monoclinic HfO2 (P21/c), F interstitial neighboring F replacing O, charge +1, spin 1/2, on the O site with 3 Hf at a mean 2.08 Å, about C1 symmetry, nucleus: O with 3 Hf at 2.07 to 2.16 Å and 1 O at 2.22 Å, 2.22 Å from the atom with the most spin by DFT-HSE06 (remark: a lower, rearranged state exists) -> principal ¹⁷O hyperfine value (smallest in size) -19.9 MHz, principal ¹⁷O hyperfine value (middle in size) -20.9 MHz, principal ¹⁷O hyperfine value (largest in size) -128 MHz, core-polarization part of the isotropic ¹⁷O hyperfine coupling 30.5 MHz
low quartz (SiO2), Se replacing O, charge +1, spin 1/2, about C1 symmetry, nucleus: O with 2 Si at 1.58 to 1.62 Å, 3.12 Å from the atom with the most spin by DFT-HSE06 -> principal ¹⁷O hyperfine value (smallest in size) 1.93 MHz, principal ¹⁷O hyperfine value (middle in size) 2.07 MHz, principal ¹⁷O hyperfine value (largest in size) -9.97 MHz, core-polarization part of the isotropic ¹⁷O hyperfine coupling 3.13 MHz
HfZrO4 (Pc), native O interstitial, polar orthorhombic phase, Hf and Zr in alternate (001) planes, charge +1, spin 1/2, about C1 symmetry, nucleus: O with 1 O at 1.31 Å, 1 Hf at 2.14 Å and 1 Zr at 2.21 Å, part of the defect and with the most spin by DFT-HSE06 (remark: this charge is never the stable one) -> principal ¹⁷O hyperfine value (smallest in size) 43.9 MHz, principal ¹⁷O hyperfine value (middle in size) 46.9 MHz, principal ¹⁷O hyperfine value (largest in size) -224 MHz, core-polarization part of the isotropic ¹⁷O hyperfine coupling 75.2 MHz
α-Al2O3, Cu interstitial, charge 0, spin 1/2, about C1 symmetry, nucleus: O with 4 Al at 1.87 to 2.00 Å, 1.89 Å from the atom with the most spin by DFT-HSE06 (remark: this charge is never the stable one) -> principal ¹⁷O hyperfine value (smallest in size) -28.3 MHz, principal ¹⁷O hyperfine value (middle in size) -28.4 MHz, principal ¹⁷O hyperfine value (largest in size) -35.3 MHz, core-polarization part of the isotropic ¹⁷O hyperfine coupling 1.08 MHz
rutile (TiO2), Mg replacing Ti, charge -1, spin 1/2, about Cs symmetry, nucleus: O with 3 Ti at 1.94 to 1.98 Å, 2.69 Å from the atom with the most spin, mean of 2 alike by DFT-HSE06 (remark: this charge is never the stable one) -> principal ¹⁷O hyperfine value (smallest in size) 0.10 MHz, principal ¹⁷O hyperfine value (middle in size) 0.22 MHz, principal ¹⁷O hyperfine value (largest in size) -11.3 MHz, core-polarization part of the isotropic ¹⁷O hyperfine coupling 3.04 MHz
wurtzite ZnO (P63mc), Sb on Zn's site, charge +2, spin 1/2, about C3v symmetry, nucleus: O with 1 Sb at 1.99 Å and 3 Zn at 2.09 Å, 1.99 Å from the atom with the most spin by DFT-HSE06 (remark: this charge is never the stable one) -> principal ¹⁷O hyperfine value (smallest in size) -94.1 MHz, principal ¹⁷O hyperfine value (middle in size) -94.1 MHz, principal ¹⁷O hyperfine value (largest in size) -156 MHz, core-polarization part of the isotropic ¹⁷O hyperfine coupling 14.4 MHz